In₄Ga₂As₃Sb₃ in P3m1, neutral Va_Sb defect (site 2 of 3), 36-atom cell; LDA (remark: doubtful); M_tot per cell 0.076 Bohr magnetons; largest single-site spin moment (m_max) 0.004 Bohr magnetons
ordered W₀.₇₅Mo₀.₂₅ in C2/m; r2SCAN; DOS within ~0.4 eV of E_F 0.469 states/eV per atom
Rb₂TiBr₄I₂ in C2/m; PBEsol; cell volume per atom 34.3 Å3/atom
Ba₃Cr₂S₆ in R3̄c, As_S defect, 1 in 24; MACE-MPA-0 (machine-learned potential) (remark: not the ground state); substitution energy 1.88 eV
NaLuPo2 in R-3m; PBEsol; hole effective mass (harmonic mean over directions) 0.171 mₑ; modulus of rigidity (Hill average) 18.21 GPa; Young's modulus E in the Hill approximation 45.32 GPa; c11 62.26 GPa; c12 16.88 GPa
cesium hexafluoroiodate(V) in R3̄, (112̄0)-oriented surface, 16.2 Å film; HISS (remark: doubtful: it includes the strain energy of another functional's geometry); specific surface energy -0.27 J m⁻²
A-type plutonium sesquioxide (101̄1) surface, 8.5 Å film; r2SCAN; net magnetic moment μ 2.00 μ_B/atom
ordered Mg₀.₄Cd₀.₆Se in I4̄m2, I_Se defect (site 1 of 3), 1 in 25; PBEsol; substitution energy 0.88 eV
Co₃PtNi₃ (0001) surface in P6₃/m, 6.1 Å film; PBEsol; workfunction 5.24 eV
Ti₂MoS₆, freestanding sheet; r2SCAN (remark: doubtful: the average over energy may be far from the value at the Fermi level itself, and can even change the other way); DOS within ~0.4 eV of E_F 0.589 states/eV per atom
ordered In₀.₂₅Ga₀.₇₅Se in Cm; SevenNet-l3i5+D3(BJ) (machine-learned potential); cell volume per atom 25.8 Å3/atom
TaNb₂W₂Mo in Amm2, neutral Va_Nb defect (14-fold site), 24-atom cell, from the pure elements; r2SCAN; E_f 3.52 eV
Ta₅WCN₅ in Pm, F_N defect (site 1 of 5), 1 in 10; r2SCAN; a-axis lattice constant 5.236 Å; b 2.919 Å; lattice parameter c 9.048 Å; mean dopant–neighbour distance over the 5 closest atoms 2.276 Å; relative change in volume per atom 1.337 %
Eu₂PI in R3̄m, neutral Va_Eu defect, 28-atom cell; r2SCAN; spin polarisation in the vicinity of the Fermi level 99.99 %; M_tot per cell 89 Bohr magnetons; largest single-site spin moment (m_max) 6.828 Bohr magnetons
V₂FeGa in Ama2; r2SCAN; DOS within ~0.4 eV of E_F 0.693 states/eV per atom
U₂Ni₂Sn (100) surface in P4/mbm, 6.7 Å film; PBEsol; average nearest-neighbor distance 2.528 Å; z_max − z_min of the slab's atomic positions 4.713 Å; shortest interatomic distance 2.482 Å